Within rev-vdW-DF2, V₆O₁₃ [C2/m] (remark: open d shells are described poorly without a U) is found to have a d_min(O-O) of 2.454 Å, a minimum O-V distance of 1.644 Å and a d_min(V-V) of 3.020 Å.
Rh₂O₃ [Pbcn] was studied in rev-vdW-DF2, where its d_min(O-O) equals 2.655 Å, its minimum O-Rh distance equals 1.996 Å and its d_min(Rh-Rh) equals 2.841 Å.